When trigonal barium disilicide is calculated with rMS-RPBEl, the density of states within about 0.2 eV of the Fermi level is 0.280 states/eV per atom and the mean Fermi velocity is 5.641 10⁵ m/s.
When Cs4CuBr3 in Cmmm is calculated with PET-MAD-S 1.6 (machine-learned potential), the bulk modulus is 10 GPa.
We ran N12-SX on the (100) facet of CASN in P21, no. 4 (4.9 Å thin film) and found that its theoretical band gap is 2.70 eV. Experiment gives bulk CaAlSiN3 (orthorhombic, Cmc21) a band gap of 4.91 eV.
When the (010) facet of Al2In3P4As in Imm2, no. 44 (4.1 Å thin film) is calculated with HSE06, the theoretical band gap is 2.26 eV.
When Te_Cl in teepleite (Na2H4BO4Cl) (1 of 4 replaced) is calculated with LDA, the net spin moment of the cell is 0.999 μB and the largest spin moment on one atom is 0.407 μB.
When InVSe2 in P-6m2 is calculated with r²SCAN, the density of states within about 0.4 eV of the Fermi level is 0.558 states/eV per atom.
We ran HSE06 on Ga3PAsSb in Pmn21, no. 31 and found that its theoretical widest gap near the Fermi level is 0.910 eV and its theoretical gap between filled and empty levels is 0.910 eV.
We ran LDA on half-Heusler TiPtGe in F-43m and found that its bulk modulus is 178 GPa.